{"compound": "Al(CH3)3(ads) → Al(CH3)2(ads) + CH3(ads) on Rh(111) at an acac precoverage of 1.9 nm⁻²", "system": "1.57 nm² cell, acac: acetylacetonate", "method": "rev-vdW-DF2", "remark": "this method missed its lab check on clean surfaces' barriers", "E_a,app (from the gas-phase reactant) [eV]": -1.88}
{"compound": "surface step Ru(acac)3* → Ru(CH3C(O)CHC(CH2)O)(acac)2* + H* on a slab of Ru(0001) carrying 15.7 preadsorbed Zn atoms per nm²", "system": "1.59 nm² cell, acac: acetylacetonate", "method": "RPBE//rev-vdW-DF2", "E_a,app (from the gas-phase reactant) [eV]": 3.38}
{"compound": "CH3CH2OH* dissociation to CH3CH2O* and H* on the Mo(110) surface at a Cp precoverage of 2.3 nm⁻²", "system": "1.75 nm² of surface per periodic cell", "method": "rev-vdW-DF2", "remark": "this method missed its lab check on clean surfaces' barriers; any barrier to entering the layer is left out", "E_a,app (from the gas-phase reactant) [eV]": -0.48}
{"compound": "the reaction HCOOH* → HCOO* + H* on Ir(111) precovered with 1.2 (EtCp) per nm²", "system": "1.61 nm² cell", "method": "optB88-vdW//rev-vdW-DF2", "remark": "the same calculation in rev-vdW-DF2 missed its lab check on clean surfaces' barriers; any barrier to entering the layer is left out", "E_a,app (from the gas-phase reactant) [eV]": -0.52}